Simulation summary

At the r2SCAN level, ZnSnSb2 (space group I-42d, no. 122) (biaxially strained by -3% in the (110) plane) shows a ΔE vs. the undeformed cell of 18.30 meV per atom and an average in-plane stress (tensile positive) of -3.167 GPa.
At the rev-vdW-DF2 level, WSe2 (space group P-6m2, no. 187) (biaxially strained by -1.5% in the (0001) plane) shows a ΔE vs. the undeformed cell of 6.881 meV per atom and an average in-plane stress (tensile positive) of -3.467 GPa.
At the r2SCAN level, A15 Nb3Si (space group Pm-3n) (+1.6% uniaxial strain along [001]) (remark: doubtful) shows a ΔE vs. the undeformed cell of 1.422 meV per atom.
According to PET-OMAD-S (machine-learned potential), Li7Mg5Ni4Ag2 (space group Cm, no. 8) (biaxially strained by +1% in the (001) plane) has a ΔE vs. the undeformed cell of 0.944 meV per atom and an average in-plane stress (tensile positive) of 1.008 GPa.